| Compound | Space group | Case | Method | Result |
|---|---|---|---|---|
| Pbcn-phase Hf0.5Zr0.5O2 with Ti substituting 12.5% of the cations | - | εxx = εyy = +2% referred to the polar phase's (111) plane, this phase's own lowest-energy orientation, one SQS realization, Hf14Zr14Ti4O64 | r2SCAN+rVV10 | average Bader charge of Ti 2.37 e; average Bader charge of Hf 2.73 e; average Bader charge of Zr 2.70 e; average Bader charge of O -1.34 e |
| Hf0.75Zr0.25O2:Ti (6.25 cat%) in the monoclinic P21/c phase | - | zero external stress, random alloy modelled by one Hf23Zr7Ti2O64 SQS | r2SCAN+rVV10 | average Bader charge of Ti 2.35 e; average Bader charge of Hf 2.72 e; average Bader charge of Zr 2.68 e; average Bader charge of O -1.34 e |
| SiTi | Pnma | - | r2SCAN meta-GGA | average Bader charge of Ti 1.26 e; average Bader charge of Si -1.26 e |